Computed values

amorphous indium-gallium oxide (1:1 In:Ga), O atom (bonded to 3 Ga at 1.86 to 2.02 Å), defect-free, quenched sample 5 by r2SCAN (remark: such values missed their lab check; a learned potential made the glass) → quadrupole coupling C_Q of ¹⁷O 4.57 MHz, field-gradient asymmetry η 0.60
amorphous Ga-Zn oxide (Ga:Zn = 1:5), O atom (bonded to 4 Zn; 2.91 Å from the defect) at an O vacancy holding one H (charge -1; as H on metal; the missing O was bonded to 4 Zn; nearest metals Zn at 1.6 Å, Zn at 1.7 Å, Zn at 1.7 Å, Zn at 2.2 Å and Zn at 3.5 Å) by HSE06 on r2SCAN geometries (remark: such values missed their lab check; a learned potential made the glass; metals trap two of the electrons, and in HSE06 such forms are almost never as stable as charge +1) → quadrupole coupling C_Q of ¹⁷O -2.06 MHz
amorphous gallium-zinc oxide (1:1 Ga:Zn), O atom (bonded to 1 Ga and 2 Zn; 3.91 Å from the defect) at an O vacancy (charge +2; the missing O was bonded to 1 Ga and 3 Zn; nearest metals Ga at 2.1 Å, Zn at 2.7 Å, Zn at 2.8 Å, Zn at 2.9 Å and Ga at 3.2 Å) by HSE06 on r2SCAN geometries (remark: such values missed their lab check; a learned potential made the glass; includes a lasting rearrangement of the glass) → quadrupole coupling C_Q of ¹⁷O 4.54 MHz
amorphous In-Zn oxide (In:Zn = 1:2), O atom (neighbours Zn at 1.91 Å (which has 3 O), Zn at 2.00 Å (5 O), Zn at 2.04 Å (4 O), Zn at 2.20 Å (5 O); 2.49 Å from the defect) at an O vacancy holding one H (charge +1; as H on metal; the missing O was bonded to 4 Zn; nearest metals Zn at 1.8 Å, Zn at 1.8 Å, Zn at 2.0 Å, Zn at 2.4 Å and Zn at 3.1 Å) by LAK on r2SCAN geometries (remark: such values missed their lab check; a learned potential made the glass) → quadrupole coupling C_Q of ¹⁷O 2.65 MHz, field-gradient asymmetry η 0.33
amorphous In-Ga oxide (In:Ga = 2:1), O atom (bonded to 3 In; 3.30 Å from the defect) at an O vacancy holding one H (charge -1; as H on metal; the missing O was bonded to 4 In; nearest metals In at 2.0 Å, In at 2.2 Å, In at 2.4 Å, In at 2.6 Å and Ga at 3.4 Å) by HSE06 on r2SCAN geometries (remark: such values missed their lab check; a learned potential made the glass; it may ionize in a larger cell; metals trap two of the electrons, and in HSE06 such forms are almost never as stable as charge +1; includes a lasting rearrangement of the glass) → quadrupole coupling C_Q of ¹⁷O 5.73 MHz
amorphous multicomponent oxide with In, Ga and Zn cations in a mole ratio of 2:3:1, O atom (bonded to 2 In, 1 Ga and 1 Zn; 3.56 Å from the defect) at an O vacancy with one H 3.4 Å away (charge -1; as H on metal; the missing O was bonded to 2 In, 1 Ga and 1 Zn; the metals nearest to the vacant site are In at 1.5 Å, In at 1.8 Å, In at 2.6 Å, In at 2.8 Å and Ga at 3.4 Å) by LAK on r2SCAN geometries (remark: such values missed their lab check; a learned potential made the glass; metals trap two of the electrons, and in HSE06 such forms are almost never as stable as charge +1) → quadrupole coupling C_Q of ¹⁷O 3.14 MHz
amorphous multicomponent oxide with In, Ga and Zn cations in a mole ratio of 1:2:1, O atom (bonded to 1 In, 1 Ga and 2 Zn; to 1 In, 1 Ga and 1 Zn without the defect; 2.92 Å from the defect) at an O vacancy holding two H (charge +2; as one H on metal and a hydroxyl; the missing O was bonded to 2 Ga and 1 Zn; nearest metals Ga at 1.6 Å, Zn at 2.7 Å, Ga at 2.8 Å, Ga at 2.8 Å and Ga at 3.1 Å) by HSE06 on r2SCAN geometries (remark: such values missed their lab check; a learned potential made the glass) → quadrupole coupling C_Q of ¹⁷O -2.93 MHz
amorphous In-Ga-Zn oxide (In:Ga:Zn = 2:1:1), O atom (bonded to 3 In and 1 Zn; 3.97 Å from the defect) at an O vacancy with one H 2.3 Å away (charge -1; as H on metal; the missing O was bonded to 1 In, 1 Ga and 1 Zn; the metals nearest to the vacant site are Ga at 1.6 Å, In at 1.8 Å, Zn at 2.6 Å, Zn at 2.9 Å and Ga at 3.4 Å) by LAK on r2SCAN geometries (remark: such values missed their lab check; a learned potential made the glass; metals trap two of the electrons, and in HSE06 such forms are almost never as stable as charge +1) → quadrupole coupling C_Q of ¹⁷O -1.55 MHz
amorphous In<sub>2</sub>O<sub>3</sub>, O atom (of a hydroxyl; neighbours In at 2.17 Å (which has 5 O), In at 2.33 Å (6 O), In at 2.43 Å (5 O); H at 0.995 Å; 1.0 Å from the defect) at interstitial H (charge -1; as a hydroxyl; nearest metals In at 2.5 Å, In at 2.6 Å, In at 2.8 Å, In at 2.8 Å and In at 3.0 Å) by LAK on r2SCAN geometries (remark: such values missed their lab check; a learned potential made the glass; it may ionize in a larger cell; metals trap two of the electrons, and in HSE06 such forms are almost never as stable as charge +1; includes a lasting rearrangement of the glass) → quadrupole coupling C_Q of ¹⁷O -4.19 MHz, field-gradient asymmetry η 0.60
amorphous multicomponent oxide with In, Ga and Zn cations in a mole ratio of 3:2:1, O atom (bonded to 2 In and 1 Ga at 1.81 to 2.16 Å), defect-free, quenched sample 3 by HSE06 on r2SCAN geometries (remark: such values missed their lab check; a learned potential made the glass) → quadrupole coupling C_Q of ¹⁷O 5.60 MHz
amorphous Ga<sub>2</sub>O<sub>3</sub>, O atom (bonded to 3 Ga at 1.83 to 2.08 Å), defect-free, quenched sample 8 by r2SCAN (remark: such values missed their lab check; a learned potential made the glass; the sign means little, as η is near 1) → quadrupole coupling C_Q of ¹⁷O -5.24 MHz, field-gradient asymmetry η 0.95
amorphous gallium-zinc oxide (1:2 Ga:Zn), O atom (bonded to 1 Ga and 2 Zn; 2.93 Å from the defect) at interstitial H (charge -1; as a hydroxyl; nearest metals Ga at 2.3 Å, Zn at 2.4 Å, Zn at 2.6 Å, Zn at 2.7 Å and Zn at 3.0 Å) by HSE06 on r2SCAN geometries (remark: such values missed their lab check; a learned potential made the glass; metals trap two of the electrons, and in HSE06 such forms are almost never as stable as charge +1; includes a lasting rearrangement of the glass) → quadrupole coupling C_Q of ¹⁷O -4.34 MHz
amorphous indium-zinc oxide (5:1 In:Zn), O atom (bonded to 3 In and 1 Zn at 1.97 to 2.36 Å), defect-free, quenched sample 6 by r2SCAN (remark: such values missed their lab check; a learned potential made the glass) → quadrupole coupling C_Q of ¹⁷O 4.19 MHz, field-gradient asymmetry η 0.61
amorphous multicomponent oxide with In, Ga and Zn cations in a mole ratio of 1:3:6, O atom (bonded to 1 Ga and 3 Zn; 3.04 Å from the defect) at an O vacancy with one H 2.5 Å away (charge -1; as H on metal; the missing O was bonded to 1 Ga and 2 Zn; the metals nearest to the vacant site are Zn at 1.3 Å, Ga at 1.7 Å, Ga at 2.8 Å, Zn at 2.9 Å and Zn at 3.4 Å) by LAK on r2SCAN geometries (remark: such values missed their lab check; a learned potential made the glass; metals trap two of the electrons, and in HSE06 such forms are almost never as stable as charge +1; the sign means little, as η is near 1) → quadrupole coupling C_Q of ¹⁷O 2.74 MHz
amorphous multicomponent oxide with In, Ga and Zn cations in a mole ratio of 4:1:1, O atom (bonded to 3 In and 1 Zn; 3.57 Å from the defect) at interstitial H (charge +1; as a hydroxyl; nearest metals In at 2.5 Å, In at 2.5 Å, In at 2.8 Å, In at 3.0 Å and In at 3.3 Å) by r2SCAN (remark: such values missed their lab check; a learned potential made the glass) → quadrupole coupling C_Q of ¹⁷O -2.32 MHz, field-gradient asymmetry η 0.10
amorphous gallium-zinc oxide (2:1 Ga:Zn), O atom (bonded to 3 Ga and 1 Zn; to 2 Ga and 1 Zn without the defect; 3.47 Å from the defect) at interstitial H (charge -1; as a hydroxyl; nearest metals Zn at 2.4 Å, Ga at 2.4 Å, Ga at 2.4 Å, Zn at 2.5 Å and Ga at 2.6 Å) by HSE06 on r2SCAN geometries (remark: such values missed their lab check; a learned potential made the glass; metals trap two of the electrons; includes a lasting rearrangement of the glass) → quadrupole coupling C_Q of ¹⁷O -1.85 MHz
amorphous multicomponent oxide with In, Ga and Zn cations in a mole ratio of 3:1:1, O atom (bonded to 1 In, 1 Ga and 1 Zn at 1.84 to 2.12 Å), defect-free, quenched sample 8 by r2SCAN (remark: such values missed their lab check; a learned potential made the glass) → quadrupole coupling C_Q of ¹⁷O -3.26 MHz, field-gradient asymmetry η 0.72
amorphous multicomponent oxide with In, Ga and Zn cations in a mole ratio of 1:1:2, O atom (bonded to 2 In and 1 Ga; to 1 In, 1 Ga and 1 Zn without the defect; 3.98 Å from the defect) at an O vacancy (charge +2; the missing O was bonded to 2 In and 2 Zn; nearest metals Zn at 2.3 Å, In at 2.3 Å, In at 2.4 Å, Zn at 2.9 Å and Zn at 3.2 Å) by HSE06 on r2SCAN geometries (remark: such values missed their lab check; a learned potential made the glass; includes a lasting rearrangement of the glass; the sign means little, as η is near 1) → quadrupole coupling C_Q of ¹⁷O -4.58 MHz
amorphous In-Ga oxide (In:Ga = 1:2), O atom (bonded to 2 In and 1 Ga; to 3 In and 1 Ga without the defect; 3.73 Å from the defect) at interstitial H (charge -1; as a hydroxyl; nearest metals Ga at 2.3 Å, In at 2.5 Å, In at 2.5 Å, In at 2.8 Å and Ga at 3.1 Å) by r2SCAN (remark: such values missed their lab check; a learned potential made the glass; metals trap two of the electrons, and in HSE06 such forms are almost never as stable as charge +1; includes a lasting rearrangement of the glass) → quadrupole coupling C_Q of ¹⁷O 4.34 MHz, field-gradient asymmetry η 0.46
amorphous In-Ga-Zn oxide (In:Ga:Zn = 2:1:3), O atom (neighbours Ga at 1.92 Å (which has 4 O), In at 2.24 Å (5 O), In at 2.24 Å (6 O), In at 2.27 Å (6 O); 1.68 Å from the defect) at an O vacancy with one H 3.7 Å away (charge +1; as H on metal; the missing O was bonded to 3 In and 2 Zn; the metals nearest to the vacant site are Zn at 2.2 Å, In at 2.2 Å, In at 2.3 Å, In at 2.5 Å and Zn at 2.5 Å) by HSE06 on r2SCAN geometries (remark: such values missed their lab check; a learned potential made the glass) → quadrupole coupling C_Q of ¹⁷O 2.69 MHz, field-gradient asymmetry η 0.87
amorphous In-Ga oxide (In:Ga = 1:5), O atom (bonded to 1 In and 2 Ga; 2.92 Å from the defect) at an O vacancy holding one H (charge +1; as H on metal; the missing O was bonded to 3 Ga; nearest metals Ga at 1.9 Å, Ga at 2.1 Å, Ga at 2.4 Å, Ga at 3.4 Å and Ga at 3.6 Å) by LAK on r2SCAN geometries (remark: such values missed their lab check; a learned potential made the glass; includes a lasting rearrangement of the glass) → quadrupole coupling C_Q of ¹⁷O 5.42 MHz
amorphous indium-zinc oxide (1:3 In:Zn), O atom (bonded to 1 In and 2 Zn; 1.62 Å from the defect) at interstitial H (charge -1; as a hydroxyl; nearest metals Zn at 2.3 Å, Zn at 2.4 Å, Zn at 2.4 Å, In at 2.7 Å and Zn at 2.8 Å) by r2SCAN (remark: such values missed their lab check; a learned potential made the glass; it may ionize in a larger cell; metals trap two of the electrons, and in HSE06 such forms are almost never as stable as charge +1; includes a lasting rearrangement of the glass) → quadrupole coupling C_Q of ¹⁷O 2.86 MHz, field-gradient asymmetry η 0.38
amorphous indium-zinc oxide (1:5 In:Zn), O atom (bonded to 1 In and 3 Zn; 3.98 Å from the defect) at interstitial H (charge -1; as H on metal; nearest metals In at 1.8 Å, Zn at 1.8 Å, Zn at 2.8 Å, Zn at 2.9 Å and Zn at 3.0 Å) by r2SCAN (remark: such values missed their lab check; a learned potential made the glass; usually not the lowest form at this charge) → quadrupole coupling C_Q of ¹⁷O -2.40 MHz, field-gradient asymmetry η 0.86
low-density a-InGaZnO<sub>4</sub> (ρ = 5.53 g/cm³), O atom (bonded to 1 In and 2 Ga; 3.85 Å from the defect) at two interstitial H from a split H2 (charge 0; as one H on metal and a hydroxyl; the metals nearest to either H are Zn at 1.7 Å, Zn at 1.7 Å, Zn at 2.3 Å, Ga at 2.4 Å and Ga at 2.6 Å) by r2SCAN (remark: such values missed their lab check; a learned potential made the glass) → quadrupole coupling C_Q of ¹⁷O 6.16 MHz, field-gradient asymmetry η 0.22
amorphous gallium-zinc oxide (5:1 Ga:Zn), O atom (bonded to 2 Ga and 1 Zn; 3.31 Å from the defect) at an O vacancy (charge 0; the missing O was bonded to 3 Ga; nearest metals Ga at 1.6 Å, Ga at 1.7 Å, Ga at 2.1 Å, Zn at 2.8 Å and Ga at 3.0 Å) by HSE06 on r2SCAN geometries (remark: such values missed their lab check; a learned potential made the glass) → quadrupole coupling C_Q of ¹⁷O 4.87 MHz
amorphous indium-zinc oxide (1:1 In:Zn), O atom (bonded to 1 In and 3 Zn; 3.06 Å from the defect) at an O vacancy (charge 0; the missing O was bonded to 3 In; nearest metals In at 2.0 Å, In at 2.3 Å, In at 2.6 Å, Zn at 3.2 Å and Zn at 3.3 Å) by LAK on r2SCAN geometries (remark: such values missed their lab check; a learned potential made the glass; it may ionize in a larger cell) → quadrupole coupling C_Q of ¹⁷O -2.25 MHz
amorphous indium-zinc oxide (2:1 In:Zn), O atom (bonded to 3 In; to 4 In without the defect; 2.35 Å from the defect) at an O vacancy holding two H (charge 0; as two H on metals; the missing O was bonded to 4 In; nearest metals In at 2.1 Å, In at 2.3 Å, In at 2.4 Å, In at 2.8 Å and Zn at 3.7 Å) by r2SCAN (remark: such values missed their lab check; a learned potential made the glass) → quadrupole coupling C_Q of ¹⁷O 5.34 MHz, field-gradient asymmetry η 0.43
amorphous In-Ga-Zn oxide (In:Ga:Zn = 1:3:2), O atom (bonded to 2 In and 2 Ga; 3.35 Å from the defect) at an O vacancy (charge +2; the missing O was bonded to 2 Ga and 1 Zn; nearest metals Ga at 1.9 Å, Zn at 2.1 Å, Ga at 2.6 Å, Ga at 3.2 Å and Zn at 3.3 Å) by LAK on r2SCAN geometries (remark: such values missed their lab check; a learned potential made the glass) → quadrupole coupling C_Q of ¹⁷O 3.19 MHz
amorphous indium-gallium oxide (3:1 In:Ga), O atom (bonded to 3 In and 1 Ga; 3.00 Å from the defect) at an O vacancy (charge +2; the missing O was bonded to 4 In; nearest metals In at 2.5 Å, In at 2.6 Å, In at 2.7 Å, In at 2.8 Å and Ga at 2.9 Å) by r2SCAN (remark: such values missed their lab check; a learned potential made the glass) → quadrupole coupling C_Q of ¹⁷O 1.44 MHz, field-gradient asymmetry η 0.64
amorphous multicomponent oxide with In, Ga and Zn cations in a mole ratio of 5:1:6, O atom (bonded to 3 In; 3.16 Å from the defect) at interstitial H (charge -1; as a hydroxyl; nearest metals In at 2.6 Å, In at 2.6 Å, In at 2.6 Å, Ga at 2.7 Å and Zn at 2.9 Å) by LAK on r2SCAN geometries (remark: such values missed their lab check; a learned potential made the glass; it may ionize in a larger cell; metals trap two of the electrons, and in HSE06 such forms are almost never as stable as charge +1; includes a lasting rearrangement of the glass) → quadrupole coupling C_Q of ¹⁷O 5.35 MHz
amorphous In-Ga-Zn oxide (In:Ga:Zn = 10:1:1), O atom (bonded to 3 In at 2.04 to 2.23 Å), defect-free, quenched sample 7 by HSE06 on r2SCAN geometries (remark: such values missed their lab check; a learned potential made the glass) → quadrupole coupling C_Q of ¹⁷O 6.06 MHz
amorphous multicomponent oxide with In, Ga and Zn cations in a mole ratio of 2:1:2, O atom (bonded to 2 In and 1 Ga; 3.83 Å from the defect) at interstitial H (charge +1; as a hydroxyl; nearest metals Ga at 2.4 Å, Zn at 2.4 Å, Ga at 2.9 Å, Zn at 3.0 Å and In at 3.3 Å) by LAK on r2SCAN geometries (remark: such values missed their lab check; a learned potential made the glass) → quadrupole coupling C_Q of ¹⁷O 5.43 MHz